| formula | space group | system | method | basal-plane ρe-ph at 300 K [μΩ cm] | c-axis ρe-ph at 300 K [μΩ cm] | λep | conduction-electron mean free path at 300 K [nm] |
|---|---|---|---|---|---|---|---|
| Zr2CN | P4/mmm | 1 + 1 superlattice | r2SCAN | 15.44 | 13.15 | 0.497 | 8.510 |